Calculated properties

Within GGA-PBEsol, the band of the O-H stretch of hydrogen-bonded OH bonded to Si (one mode per cell) at the reacting site before the step O-HfCl3* + N2H4 → O-HfCl2(NHNH2)* + HCl (earlier: HfCl4 binds at O-H and loses Cl as HCl) on (101) surface of α-cristobalite SiO$_2$ with 4.9 Q³ silanols/nm² (lateral cell size 1.6 nm²) (remark: such values missed their lab check in r2SCAN+rVV10) is found to have a harmonic vibrational frequency of 3441 cm-1.
Within GGA-PBEsol, the band of the scissor of GeH2 bonded to two Ge (one mode per cell) at the reacting site after the step Ge2H6(g) → Ge2H5* + H* (at the two atoms of one dimer (bare Ge and bare Ge)) on otherwise hydrogen-saturated 2×1 silicon (001) surface (lateral cell size 2.4 nm²) (remark: the product may have lower forms) is found to have a harmonic vibrational frequency of 822 cm-1.
A pair made of Mg on the In site and N on the O site in bixbyite In$_2$O$_3$ in Ia$\bar{3}$ (charge +1, C1 symmetry, local vibrational mode: the 2nd highest of 2, in a phonon gap) was studied in r²SCAN (remark: its lab check passed, but had no case like this; may lie within the host's longitudinal optical band), where its harmonic frequency equals 269 cm-1 and its ω$_{harm}$ (²⁶Mg substituted for ²⁴Mg at the defect Mg) equals 267 cm-1.
Within r2SCAN+rVV10, a gain peak (mostly the O-H stretch of weakly hydrogen-bonded OH bonded to Al and Hf) in the infrared difference spectrum (after less before, reacting groups only, field normal to the surface, 20 cm-1 line width) of the step O-H* + AlEt3 → O-AlEt2* + C2H6 on hydroxylated monoclinic HfO2(-111), with 2.3 terminal OH and 2.3 bridging OH per nm² (1.3 nm² cell) (remark: such values missed their lab check in r2SCAN+rVV10; the product may have lower forms) is found to have a harmonic vibrational frequency of 3714 cm-1.
The band of the C-C stretch of CH3 bonded to C (one mode per cell) at the reacting site after the step O-H* + ZnEt2 → O-ZnEt* + C2H6 on amorphous InGaZnO4 with 6.9 OH per nm² (1.2 nm² cell) was studied in GGA-PBEsol (remark: such values missed their lab check in r2SCAN+rVV10; one small patch, and a learned potential made the glass; the product may have lower forms), where its harmonic vibrational frequency equals 1015 cm-1.
Within PBEsol at r2SCAN's lattice, a pair made of Mg on the In site and antisite P on the In sublattice in zincblende InP in F$\bar{4}$3m (charge 0, C1 symmetry, local vibrational mode: the highest of 12 found about its light atoms) (remark: further local modes may be missing) is found to have a harmonic mode frequency ω (64-site supercell, Brillouin zone sampled at one point) of 367 cm-1.
The band of the antisymmetric stretch of H bonded to Mo and Si (mixed with the symmetric stretch of H bonded to Mo and Si; 4 modes per cell) at the reacting site after the step Si2H6 → SiH3* + SiH3* on bare Mo(110) (1.1 nm² cell) was studied in r2SCAN+rVV10 (remark: such values missed their lab check in r2SCAN+rVV10; the product may have lower forms), where its harmonic band position averaged over modes with intensities as weights equals 1003 cm-1 and its harmonic wavenumber with deuterium substituted for hydrogen equals 720 cm-1.
Within r2SCAN+rVV10, the band of the O-H stretch of OH bonded to Si (one mode per cell) at the reacting site after the step O-H* + HfCl4 → O-HfCl3* + HCl on β-Si3N4(0001) with 6.0 OH and 6.0 NH per nm² (1.5 nm² cell) (remark: such values missed their lab check in r2SCAN+rVV10; the product may have lower forms) is found to have a harmonic vibrational frequency of 3807 cm-1, an anharmonic wavenumber estimated from a Morse potential of 3620 cm-1 and a harmonic wavenumber with deuterium substituted for hydrogen of 2771 cm-1.
Within r²SCAN, B on Al's site next to interstitial N in wurtzite AlN in P63mc (charge +2, Cs symmetry, local vibrational mode: the 2nd highest of 5) is found to have a harmonic frequency of 1134 cm-1 and an ω$_{harm}$ (defect B: ¹¹B → ¹⁰B) of 1170 cm-1.
The band of the umbrella of CH3 bonded to N (mixed with the antisymmetric deformation of CH3 bonded to N; 9 modes per cell) at the reacting site after the step Hf(NMe2)4 → Hf(NMe2)3* + NMe2* on bare Al(111) (1.1 nm² cell) was studied in r2SCAN+rVV10 (remark: such values missed their lab check in r2SCAN+rVV10; the product may have lower forms), where its harmonic band position averaged over modes with intensities as weights equals 1435 cm-1 and its harmonic wavenumber with deuterium substituted for hydrogen equals 1072 cm-1.
Within HSE06 at r2SCAN's lattice, a pair made of Cu on the Zn site and Si on the Zn site in B4 ZnO (charge +1, C1 symmetry, local vibrational mode: the 3rd highest of 6) (remark: its lab check passed, but had no case like this) is found to have a harmonic frequency of 823 cm-1.
A pair made of Hf on the Ge site and Si on the Ge site in α-quartz GeO$_2$ (charge 0, C1 symmetry, local vibrational mode: the highest of 9) was studied in RPBE at r2SCAN's lattice (remark: its lab check passed, but had no case like this; may lie within the host's longitudinal optical band), where its harmonic frequency equals 999 cm-1.
The band of the antisymmetric Ag-N stretch of N bonded to two Ag and two C (mixed with the torsion of CH3 bonded to N; skeletal bend at N bonded to two Ag and two C; one mode per cell) at the reacting site after the step SiMe3(NMe2) → SiMe3* + NMe2* on bare Ag(111) (1.2 nm² cell) was studied in r2SCAN+rVV10 (remark: such values missed their lab check in r2SCAN+rVV10; the product may have lower forms), where its harmonic vibrational frequency equals 349 cm-1 and its harmonic wavenumber with deuterium substituted for hydrogen equals 302 cm-1.
The band of the antisymmetric N-C stretch of CH3 bonded to N (mixed with the rock of CH3 bonded to N; the lower in wavenumber of 2 such; 3 modes per cell) at the reacting site after the step Hf(NMe2)4 → Hf(NMe2)3* + NMe2* on bare GaN(10-10) (1.0 nm² cell) was studied in r2SCAN+rVV10 (remark: the product may have lower forms), where its harmonic band position averaged over modes with intensities as weights equals 1054 cm-1 and its harmonic wavenumber with deuterium substituted for hydrogen equals 823 cm-1.
Within r2SCAN+rVV10, the band of the antisymmetric Si-C stretch of CH3 bonded to Si and W (one mode per cell) at the reacting site after the step SiMe3(NMe2) → SiMe3* + NMe2* on bare W(110) (1.1 nm² cell) (remark: such values missed their lab check in r2SCAN+rVV10; the product may have lower forms) is found to have a harmonic vibrational frequency of 647 cm-1.
Within GGA-PBEsol, the band of the antisymmetric Mo-O stretch of O bonded to Mo and Rh (one mode per cell) at the reacting site before the step MoO2Cl* → MoO2* + Cl* (earlier: MoO2Cl2 dissociates at its bond to Cl) on bare rhodium (111) substrate (lateral cell size 1.0 nm²) (remark: such values missed their lab check in r2SCAN+rVV10) is found to have a harmonic vibrational frequency of 781 cm-1.
A pair made of vanadium on the Si site and a native C interstitial in 4H-SiC (4H polytype, charge 0, Cs symmetry, local vibrational mode: the 3rd highest of 3, mostly of atoms other than the defect's C, in a phonon gap) was studied in HSE06 at r2SCAN's lattice (remark: its lab check passed, but had no case like this), where its harmonic frequency equals 673 cm-1.
A pair made of a substitutional Ga dopant and F at an interstitial site in diamond-cubic Ge (at the measured lattice, charge 0, C1 but nearly Cs symmetry, local vibrational mode: the highest of 2, mainly a stretch of Ge-F) was studied in RPBE, where its harmonic mode frequency ω (64-site supercell, Brillouin zone sampled at one point) equals 485 cm-1.
The band of the symmetric N-C stretch of CH3 bonded to N (one mode per cell) at the reacting site before the step SiMe3* → SiMe2* + Me* (earlier: SiMe3(NMe2) dissociates at its bond to NMe2) on bare iridium (111) substrate (lateral cell size 1.0 nm²) was studied in rev-vdW-DF2 (remark: such values missed their lab check in r2SCAN+rVV10), where its harmonic vibrational frequency equals 889 cm-1.
A pair made of Mg on the Al site and Si on the Al site in rhombohedral perovskite LaAlO$_3$ (charge 0, C1 symmetry, local vibrational mode: the only one, mostly of atoms other than the defect's Si) was studied in RPBE at r2SCAN's lattice (remark: its lab check passed, but had no case like this; may lie within the host's longitudinal optical band), where its harmonic frequency equals 772 cm-1.
Within r2SCAN+rVV10, a gain peak (mostly the antisymmetric C-H stretch of CH3 bonded to Al) in the infrared difference spectrum (after less before, reacting groups only, field normal to the surface, 20 cm-1 line width) of the step O-SiMe3* + Al2Me6 → O-Al2Me5* + SiMe4 (earlier: SiMe3(NMe2) binds at O-H and loses NMe2 as HNMe2) on hydroxylated α-Al$_2$O$_3$(0001) surface with 15.3 bridging OH groups per nm² (lateral cell size 1.4 nm²) (remark: such values missed their lab check in r2SCAN+rVV10; the product may have lower forms) is found to have a harmonic vibrational frequency of 3053 cm-1.
Ca on Ga's site next to Si on Ga's site in β-Ga2O3 in C2/m (charge 0, at a 6-fold site of Ga and a 4-fold site of Ga, C1 symmetry, local vibrational mode: the highest of 4, mainly a stretch of O-Si) was studied in r²SCAN (remark: its lab check passed, but had no case like this), where its harmonic frequency equals 983 cm-1, its harmonic LVM frequency ω with ³⁰Si instead of ²⁸Si as the defect Si atom equals 973 cm-1 and its ¹⁸O-labelled mode wavenumber in the harmonic approximation (label replacing one ¹⁶O at 1.61 Å from the Si of the defect) equals 950 cm-1.
Within GGA-PBEsol, the band of the antisymmetric deformation of CH3 bonded to N (mixed with the umbrella of CH3 bonded to N; the higher in wavenumber of 2 such; 2 modes per cell) at the reacting site before the step SiMe3* → SiMe2* + Me* (earlier: SiMe3(NMe2) dissociates at its bond to NMe2) on bare ruthenium (0001) substrate (lateral cell size 1.0 nm²) (remark: such values missed their lab check in r2SCAN+rVV10) is found to have a harmonic band position averaged over modes with intensities as weights of 1427 cm-1.